Pb3Sn2SeTe4 [#166], under biaxial strain of +0.8% in the (11-20) plane by DFT-HSE06 -> c-axis length 55.76 Å, density 7.318 g/cm^3, average nearest-neighbor distance 3.167 Å, minimum first-shell distance around Se 3.112 Å, distance from Se to its farthest first-shell neighbor 3.145 Å, out-of-plane strain normal to (11-20) -0.513 %
CuAu-ordered GaAlAs2 [P-4m2], -0.75% biaxial strain in the (100) plane by DFT-r2SCAN -> c-axis length 5.622 Å, density 4.535 g/cm^3, average nearest-neighbor distance 2.443 Å, minimum first-shell distance around As 2.440 Å, distance from As to its farthest first-shell neighbor 2.455 Å, out-of-plane strain normal to (100) 0.439 %
K2TlAsCl6 [#146], under biaxial strain of -0.8% in the (11-20) plane by DFT-HSE06 -> c-axis length 19.35 Å, density 2.956 g/cm^3, average nearest-neighbor distance 2.690 Å, minimum first-shell distance around As 2.496 Å, distance from As to its farthest first-shell neighbor 2.522 Å
Ga3N2As [#156], under biaxial strain of -2% in the (10-10) plane by DFT-r2SCAN -> c-axis length 16.82 Å, density 6.047 g/cm^3, average nearest-neighbor distance 2.029 Å, minimum first-shell distance around As 2.276 Å, distance from As to its farthest first-shell neighbor 2.421 Å, out-of-plane strain normal to (10-10) 1.430 %